First-principles data

r2SCAN+U predicts that delafossite cuprous chromite has a mass per unit volume of 5.62 g/cm³ and an energy above the convex hull of competing phases of -50 meV per atom.
r2SCAN+U predicts that NaBeTiCl7 (C2/m) has a mass per unit volume of 1.72 g/cm³ and an energy above the convex hull of competing phases of 42 meV per atom.
r2SCAN+U gives V<sub>3</sub>KO<sub>5</sub> (#1) a mass per unit volume of 4.20 g/cm³ and an energy above the convex hull of competing phases of 9 meV per atom.
r2SCAN meta-GGA gives Re<sub>4</sub>BeCu<sub>2</sub>O<sub>16</sub> (#98) a mass per unit volume of 2.07 g/cm³, an energy above the convex hull of competing phases of 62 meV per atom and an E<sub>coh</sub> per atom of 5.41 eV/atom.
DFT (PBE) predicts that BiAs (bismuth arsenide) (#225) has a mass per unit volume of 8.59 g/cm³, an energy above the convex hull of competing phases of 47 meV per atom, an E<sub>coh</sub> per atom of 2.73 eV/atom and a N(E<sub>F</sub>) of 0.071 per eV per atom.
r2SCAN meta-GGA gives Nb<sub>3</sub>Sb (#223) a mass per unit volume of 9.03 g/cm³, an energy above the convex hull of competing phases of -157 meV per atom, an E<sub>coh</sub> per atom of 5.82 eV/atom and a N(E<sub>F</sub>) of 0.33 per eV per atom. When Nb3Sb (Pm-3n) is measured, the density is 9.126 g/cm³ (β-W).
r2SCAN meta-GGA gives MgCN<sub>2</sub> (magnesium cyanamide) (#119) a mass per unit volume of 1.92 g/cm³ and an E<sub>coh</sub> per atom of 5.37 eV/atom.
r2SCAN meta-GGA predicts that PtGd<sub>2</sub>BaO<sub>5</sub> (#127) has a mass per unit volume of 9.31 g/cm³, an energy above the convex hull of competing phases of -16 meV per atom and an E<sub>coh</sub> per atom of 6.23 eV/atom.
r2SCAN meta-GGA gives Be<sub>4</sub>MnSc (#186) a mass per unit volume of 3.40 g/cm³, an energy above the convex hull of competing phases of 34 meV per atom, an E<sub>coh</sub> per atom of 3.91 eV/atom and a N(E<sub>F</sub>) of 0.31 per eV per atom.
r2SCAN meta-GGA predicts that Ba5CaSi2O10 (C2) has a mass per unit volume of 5.26 g/cm³, an energy above the convex hull of competing phases of 74 meV per atom and an E<sub>coh</sub> per atom of 5.91 eV/atom.
r2SCAN meta-GGA gives SnMgLi<sub>2</sub> (#216) a mass per unit volume of 3.36 g/cm³, an energy above the convex hull of competing phases of -3 meV per atom, an E<sub>coh</sub> per atom of 2.43 eV/atom and a N(E<sub>F</sub>) of 0.03 per eV per atom.
r2SCAN meta-GGA predicts that Zn<sub>2</sub>Si<sub>2</sub>BN<sub>5</sub> (#4) has a mass per unit volume of 4.80 g/cm³, an energy above the convex hull of competing phases of 144 meV per atom and an E<sub>coh</sub> per atom of 5.15 eV/atom.
r2SCAN+rVV10 gives LiNbCl6 (R-3) a mass per unit volume of 2.83 g/cm³, an energy above the convex hull of competing phases of 21 meV per atom and an E<sub>coh</sub> per atom of 3.73 eV/atom.
r2SCAN meta-GGA predicts that Be<sub>3</sub>WB<sub>2</sub> (#191) has a mass per unit volume of 7.98 g/cm³, an energy above the convex hull of competing phases of 228 meV per atom, an E<sub>coh</sub> per atom of 5.27 eV/atom and a N(E<sub>F</sub>) of 0.27 per eV per atom.
r2SCAN meta-GGA predicts that SnNi<sub>4</sub>Y (#216) has a mass per unit volume of 8.58 g/cm³, an energy above the convex hull of competing phases of 41 meV per atom, an E<sub>coh</sub> per atom of 4.66 eV/atom and a N(E<sub>F</sub>) of 0.82 per eV per atom.
r2SCAN meta-GGA gives Ga<sub>4</sub>CoY (#63) a mass per unit volume of 7.06 g/cm³, an energy above the convex hull of competing phases of 18 meV per atom, an E<sub>coh</sub> per atom of 3.85 eV/atom and a N(E<sub>F</sub>) of 0.32 per eV per atom.
r2SCAN meta-GGA gives Nb<sub>3</sub>Ba<sub>2</sub>RbO<sub>10</sub> (#63) a mass per unit volume of 5.34 g/cm³, an energy above the convex hull of competing phases of -3 meV per atom and an E<sub>coh</sub> per atom of 6.33 eV/atom.
r2SCAN meta-GGA gives HfGa (Cmcm) a mass per unit volume of 11.16 g/cm³, an E<sub>coh</sub> per atom of 5.20 eV/atom and a N(E<sub>F</sub>) of 0.45 per eV per atom.
r2SCAN+D4 predicts that Hg3O2I (P-1) has a mass per unit volume of 9.21 g/cm³.
DFT (PBE) gives Ge<sub>4</sub>Te<sub>2</sub>SeS (#1) a mass per unit volume of 5.35 g/cm³ and an E<sub>coh</sub> per atom of 3.32 eV/atom.
r2SCAN meta-GGA gives AgNa<sub>2</sub>I<sub>4</sub> (#8) a mass per unit volume of 4.30 g/cm³, an energy above the convex hull of competing phases of 21 meV per atom and an E<sub>coh</sub> per atom of 2.35 eV/atom.
r2SCAN meta-GGA predicts that VCoB2 (Pnma) has a mass per unit volume of 6.43 g/cm³, an energy above the convex hull of competing phases of 109 meV per atom, an E<sub>coh</sub> per atom of 5.94 eV/atom and a N(E<sub>F</sub>) of 0.59 per eV per atom.
DFT (PBE) gives SnAl<sub>4</sub>Ni<sub>4</sub>Ge (#156) a mass per unit volume of 6.09 g/cm³, an energy above the convex hull of competing phases of 56 meV per atom, an E<sub>coh</sub> per atom of 4.43 eV/atom and a N(E<sub>F</sub>) of 0.23 per eV per atom.
r2SCAN meta-GGA gives Ga<sub>3</sub>NiZr<sub>2</sub> (#194) a mass per unit volume of 7.73 g/cm³, an E<sub>coh</sub> per atom of 4.70 eV/atom and a N(E<sub>F</sub>) of 0.536 per eV per atom.